DFT results

[r2SCAN+rVV10] GaEt3 adsorbed on fluorinated bixbyite Y2O3(111), with 3.1 bridging F per nm², undissociated, 0.52 molecules/nm²: shortest adsorbate–surface C–Y distance = 2.85 Å, shortest adsorbate–surface Ga–O distance = 1.96 Å, largest change in d(Ga–C) from the free to the adsorbed molecule = 0.095 Å
[r2SCAN meta-GGA] zinc-blende InP (space group F-43m), Be on In's site next to Sn on In's site, charge 0, Cs symmetry, local vibrational mode: the 6th highest of 6, in a phonon gap (remark: its lab check passed, but had no case like this): harmonic wavenumber = 239 cm-1